amorphous InGaZnO4 with 6.9 OH per nm², band of the antisymmetric deformation of CH3 bonded to Al (4 modes per cell) at the reacting site before the step O-H* + O-AlMe2* → (O)2AlMe* + CH4 (earlier: AlMe3 monomer binds at O-H and loses Me as CH4), 1.2 nm² cell | r²SCAN+rVV10 (remark: such values missed their lab check in r2SCAN+rVV10; one small patch, and a learned potential made the glass; noisy force constants) | lowest harmonic frequency in the band 1433 cm-1 | ω_harm (highest mode of the band) 1458 cm-1
amorphous phase of Zr2Al2O7, one Ne atom, most stable location in one simulation box, center-to-nearest-atom distance in undisturbed glass: 2.55 Å, shortest contact: Ne···O 2.61 Å | r²SCAN+rVV10 (remark: not checked against measurements; a learned potential made the glass) | dissolution energy (referenced to the free gas, negative if favorable) 0.24 eV | zero-point energy correction to the solution energy 0.03 eV
2H-aluminium nitride, complex of a Zr substitutional on Al and a C substitutional on N, charge -1, spin 1/2, about Cs symmetry, nucleus: Al with 4 N at 1.86 to 1.91 Å, 3.01 Å from the atom with the most spin | PBEsol on HSE06 geometries | e²qQ/h of ²⁷Al -2.20 MHz | spin density integrated over the atom's Voronoi cell 0.020 electrons
SiH3Cl adsorbate on a C54-type TiSi2(111) slab with Si termination and 4.4 preadsorbed CH3CH(CH3)O per nm², A = 1.36 nm² | RPBE//rev-vdW-DF2 (remark: the same calculation in rev-vdW-DF2 missed its lab check on clean surfaces; the surface itself rearranges; the layer rearranges into a lower form than its reference; an adsorbed state may be short-lived; a pose with a barely broken bond is lower; the search may have missed a lower arrangement of the layer) | adsorption energy relative to that on the clean surface (positive = destabilized) -0.05 eV
an N vacancy with added OH near the interface of Si3N4 on Si(001), 0.1 Å into the Si from interface 1 | TASK (remark: one site in one model; one charge is only metastable; the passivant doesn't stay bonded at the defect; the same calculation in HSE06 missed its lab check) | +2/0 trap level above the silicon valence band edge -0.64 eV | +1/0 trap level above the silicon valence band edge -1.35 eV | 0/-1 trap level above the silicon valence band edge 2.60 eV | 0/-2 trap level above the silicon valence band edge 1.93 eV | -1/-2 trap level above the silicon valence band edge 1.26 eV
hydroxyl-covered α-Al2O3(1-102) bearing 4.1 bridging and 4.1 terminal OH per nm², O atom (bonded to H and C, and to Al of the surface; accepting an H bond from O, donating an H bond to O) of intact adsorbed EtOH, adsorbate coverage of 0.82 per nm² | PBEsol ΔSCF on r²SCAN+rVV10 geometries (remark: not checked against measurements) | ΔEB O 1s relative to gas-phase EtOH O bonded to H and C -0.57 eV
bare monoclinic WO3(001), ordered monolayer of the carboxylic acid C12H22O2 (R-COOH → RCOO* + H*, R = undec-10-enyl, H* on a surface anion) | rev-vdW-DF2 (remark: not checked against measurements; a small difference, which magnifies errors; at one density or more, protons moved, so the layer isn't quite the equation's product) | energy change per molecule added on taking the packing density from 1.84 to 3.69 per nm² (negative if energy is released) -2.1 eV
hydroxylated m-HfO2(-111) with terminal and bridging OH coverages of 2.3 and 2.3 nm⁻², surface Hf atom (bonded to 7 O; 1.6 Å below the adsorbate-free surface's top heavy atom) beside intact adsorbed SiH2(NMe2)2, adsorbate coverage of 0.76 per nm² | PBEsol ΔSCF on r²SCAN+rVV10 geometries (remark: its lab check passed, but had no case like this; a bond of the surface opens; less sure for a transition metal in a compound) | Hf 4f7/2 core-level shift with respect to the substrate line -0.07 eV